First-principles data

As measured, WN (phase not stated) has a Young's modulus of 390 GPa (single crystal). We ran PBEsol on δ-WN and found that its density of states N(E) averaged over approximately EF ± 0.2 eV is 0.493 states/eV per atom, its average Fermi velocity is 7.270 10⁵ m/s, its Hill shear modulus is 182.6 GPa, its polycrystalline Young's modulus (Hill) is 476.3 GPa, its elastic tensor component C11 is 689.0 GPa and its elastic tensor component C12 is 203.3 GPa.